{"compound": "oxygen vacancy close to the interface between amorphous SiO2 and (010) β-Ga2O3", "system": "0.9 Å from interface 1 on the β-Ga2O3 side, 3-fold Ga-coordinated site", "method": "r2SCAN", "remark": "one site in one model; a metastable level in HSE06; the same calculation in HSE06 missed its lab check", "charge transition level (CTL) +2/+1 with the β-Ga2O3 VBM set to zero [eV]": 2.06, "charge transition level (CTL) +1/0 with the β-Ga2O3 VBM set to zero [eV]": 1.74}